Computed values

Crystal & Space group & Method & Remark & net magnetic moment μ [μ_B/atom] \\
\hline
Al2 O7 Si1 Sr2 & P2$_{1}$ & r2SCAN+rVV10 & - & 0.00 \\
Tl2O3 & Ia-3 & r2SCAN+rVV10 & - & 0.00 \\
K2FeF5 & C2/m & r2SCAN+U & - & 0.00 \\
intermetallic LaNi$_{3}$Cu$_{2}$ & P6/mmm & PBEsol & - & 0.00 \\
intermetallic Co$_{47}$NiGa$_{16}$ & Fmm2 & r2SCAN & - & 1.20 \\
Tb5PbTe4 & I4/m & r2SCAN+rVV10 & 4f moments left out & 0.00 \\
defect chalcopyrite ZnGa2S4 & I-4 & r2SCAN & - & 0.00 \\
Ga7AlSb8 & F-43m & r2SCAN & - & 0.00 \\